Computed values

compound & space group & case & method & result \\
\hline
Sn$_{4}$As$_{2}$Se & C2/m, No. 12 & - & r2SCAN+rVV10 & mass density 6.52 g/cc; signed distance to the hull of all other phases (positive above) 28 meV/atom; cohesive energy (E$_{coh}$) 3.41 eV atom⁻¹; DOS(E$_{F}$) 0.20 per eV per atom \\
ZrMnAu2 & P63/mmc & - & DFT-r2SCAN & maximum magnetic moment on an individual atom 4.20 μB; saturation magnetic polarisation J$_{s}$ 0.00 T; absolute DOS spin polarization at E$_{F}$ 0.00 %; energy advantage of parallel spin alignment over the best alternative arrangement -41 meV per magnetic atom \\
Sr$_{2}$Mn(CO$_{3}$)F$_{5}$ & P2$_{1}$/c, No. 14 & - & r2SCAN+U & spin-spiral energy gain over the lowest collinear state 0.0 meV per magnetic atom; angle away from parallel or antiparallel alignment for the spiral's nearest rotating spins 0.00 degrees; turn angle per unit length of the magnetic spiral 0 ° per nm \\
LiMgSc$_{5}$V$_{2}$N$_{8}$ & P3m1, No. 156 & - & DFT-r2SCAN & mass density 4.38 g/cc; signed distance to the hull of all other phases (positive above) 85 meV/atom; cohesive energy (E$_{coh}$) 5.85 eV atom⁻¹; DOS(E$_{F}$) 0.14 per eV per atom \\
Cu$_{5}$FeSc$_{2}$Ga$_{3}$AlO$_{13}$ & P3m1, No. 156 & - & r2SCAN+U & ΔE$_{f}$ -2.08 eV atom⁻¹ \\
Fe7Al & C2/m & (011) surface & DFT-r2SCAN & E$_{surf}$ 2.42 J/m2 \\
RbCuCoF$_{6}$ & P1, No. 1 & - & r2SCAN+U & magnetic moment 0.00 μB/atom \\
SrCaZr2N2S2F2 & Pmm2 & - & DFT-r2SCAN & calculated band gap 2.22 eV \\
(110)-oriented Li$_{6}$Ta$_{3}$Cl$_{13}$ surface & Fm-3m, No. 225 & - & DFT-r2SCAN & E$_{surf}$ 0.15 J/m2 \\
CaMnAl$_{2}$O$_{6}$ & P2$_{1}$/c, No. 14 & - & r2SCAN+U+rVV10 & mean atomic volume 9.7 Å3/atom \\
Zr$_{2}$Fe$_{3}$Co & R-3m, No. 166 & - & r2SCAN+rVV10 & magnetic moment 1.16 μB/atom \\
Ru$_{2}$SO$_{6}$ & P-1, No. 2 & - & r2SCAN+rVV10 & magnetic moment 0.01 μB/atom \\